## rhombohedral HfGe4SiN8 in R3m, No. 160
revTPSS results
calculated largest gap near EF: 1.554 eV
calculated E_LUMO − E_HOMO: 1.554 eV

## Ca3Pt7Cu2 in C2/m, neutral Cu-on-Ca antisite (16-fold site), 36-atom cell
optB88-vdW results
density of states N(E) averaged over approximately EF ± 0.4 eV: 0.530 states/eV per atom

## trigonal ordered Sr0.75Ca0.25Al2 in P3m1, No. 156
HSE06 results
density of states N(E) averaged over approximately EF ± 0.4 eV: 0.410 states/eV per atom

## monoclinic Y4C2Te in P2_1/m, No. 11
v2-sregTM results
density of states N(E) averaged over approximately EF ± 0.4 eV: 0.500 states/eV per atom

## trigonal NbW4AlN6 in P3m1, No. 156, Mo-for-W substitution (Mo_W) (site 4 of 4), x_Mo = 25%
HSE06 results
density of states N(E) averaged over approximately EF ± 0.4 eV: 0.478 states/eV per atom

## orthorhombic Au3Ag2In in Pmmn, No. 59, neutral antisite In on the Ag sublattice (In_Ag), 24-atom supercell
PBEsol results
density of states N(E) averaged over approximately EF ± 0.4 eV: 0.295 states/eV per atom

## monoclinic Rb2VF2Cl4 in C2/m, No. 12, (110) surface, 16.8 Å thick layer
HSE06 results
EA: 4.47 eV

## tetragonal ordered Cd0.5Hg0.5Se0.25Te0.75 in P-4m2, No. 115
LDA results
bulk modulus B: 48 GPa

## orthorhombic GeS2 in Fdd2, No. 43, Fe-for-Ge substitution (Fe_Ge) (site 1 of 2), 1 out of 12
r2SCAN results
remark: doubtful: it relaxed to a cell whose proportions differ from the given one's by over 8%
total spin moment per cell: 4 μB
highest spin moment of any atom: 3.230 μB

## YMn2Al5 in I4/mmm, neutral Y-on-Al antisite (12-fold site), 32-atom cell
r2SCAN results
density of states N(E) averaged over approximately EF ± 0.4 eV: 0.455 states/eV per atom
spin polarization near EF: -23.56 %
highest spin moment of any atom: 3.431 μB

## NbSe4 in P4/mcc, (100) surface, 17.6 Å film
r2SCAN results
density of states N(E) averaged over approximately EF ± 0.2 eV: 0.267 states/eV per atom

## Nb5V in C2/m, (110) surface, 9.2 Å film
HSE06 results
WF: 3.53 eV

## orthorhombic Fe3NiB2 in Fmm2, No. 42
PET-OMat-S (machine-learned potential) results
average volume per atom: 9.0 Å3/atom

## wurtzite CdTe in P63mc, neutral Te-on-Cd antisite, 36-atom cell, Te-rich
PBEsol results
E_form: 1.53 eV

## tetragonal Ag2Cu3 in I4/mmm, No. 139, (001) surface, 8.7 Å thick layer
HSE06 results
density of states N(E) averaged over approximately EF ± 0.2 eV: 0.239 states/eV per atom

## Ba4PdCuZn2 in P-6m2, Li substituting for Zn (next to 3 Pd), 1 in 8
HISS results
density of states N(E) averaged over approximately EF ± 0.4 eV: 0.721 states/eV per atom

## tetragonal Ba2Au2Al6Si3 in I4mm, No. 107, neutral Al-site vacancy (V_Al) (4-fold site), 26-atom supercell, elemental reference states
vdW-DF2 results
remark: doubtful: it includes the strain energy of another functional's geometry
E_form: -0.23 eV

## tetragonal ordered Sn0.25Si0.75 in P-4m2, No. 115, neutral Si-site vacancy (V_Si) (next to 2 Si and 2 Sn), 32-atom supercell
r2SCAN results
average outward relaxation of the first-neighbor shell around the defect: -0.466 angstrom
maximum displacement of a host atom from its unrelaxed position: 1.983 angstrom

## tetragonal Mg4Pd5Bi in P4/mmm, No. 123
MACE-MPA-0 (machine-learned potential) results
average volume per atom: 17.3 Å3/atom

## AlB2-type TaB2 in P6/mmm, (11-20) surface, 4.6 Å film
BLYP results
density of states N(E) averaged over approximately EF ± 0.2 eV: 0.370 states/eV per atom

## orthorhombic Zr4InN2 in Cmcm, No. 63, neutral Zr-site vacancy (V_Zr) (3-fold site), 28-atom supercell, elemental reference states
r2SCAN results
E_form: 2.12 eV

## B1 NbC, Mn-for-Nb substitution (Mn_Nb), 1 out of 16
r2SCAN+rVV10 results
remark: doubtful
total spin moment per cell: 2.397 μB

## rhombohedral SrCu3 in R-3m, No. 166
PET-MAD-S 1.6 (machine-learned potential) results
enthalpy of formation: -0.07 eV atom⁻¹

## monoclinic MgYAg6 in C2/m, No. 12, Pb-for-Ag substitution (Pb_Ag) (next to 8 Ag, 3 Mg and 1 Y), x_Pb = 8.33%
r2SCAN+SOC results
density of states N(E) averaged over approximately EF ± 0.4 eV: 0.323 states/eV per atom

## rhombohedral PdNiF6 in R-3, No. 148
HSE06 results
unit cell dimension a: 5.019 angstrom
length of lattice vector c: 13.49 angstrom
mass density: 4.725 g/cm³
mean distance to the closest neighbouring atom: 1.917 angstrom
minimum interatomic distance: 1.905 angstrom
experiment: a = 4.93, c = 13.7 Å (LiSbF6 type)

## AgAlTe2 in I-42d, P substituting for Al, 1 in 8
HSE06 results
energy of substitution: 3.14 eV

## BaNiSn in P213, (001) surface, 13.7 Å film
PBEsol results
remark: doubtful: this method may have relaxed the cell to another structure than the given one
E_surf: 0.85 J m⁻²

## tetragonal Sr3Ca4 in I4/mmm, No. 139
PET-MAD-S 1.6 (machine-learned potential) results
remark: doubtful: it relaxed to a cell whose proportions differ from the given one's by over 8%
enthalpy of formation: 0.01 eV atom⁻¹

## rhombohedral Sc3Hf5N8 in R-3m, No. 166, neutral Sc-site vacancy (V_Sc), 32-atom supercell
r2SCAN results
average outward relaxation of the first-neighbor shell around the defect: 0.099 angstrom
maximum displacement of a host atom from its unrelaxed position: 0.112 angstrom

## tetragonal ordered Hf0.5Zr0.5Ga in I-4m2, No. 119, (100) surface, 9.6 Å thick layer
PBEsol results
density of states N(E) averaged over approximately EF ± 0.2 eV: 0.850 states/eV per atom

## trigonal SnBr2 in P-3m1, No. 164, atomically thin sheet, 4-layer stack
rev-vdW-DF2 results
IP: 6.51 eV

## tetragonal Ta3Sn in P4/mmm, No. 123, neutral antisite Ta on the Sn sublattice (Ta_Sn), 32-atom supercell
HSE06 results
density of states N(E) averaged over approximately EF ± 0.4 eV: 0.504 states/eV per atom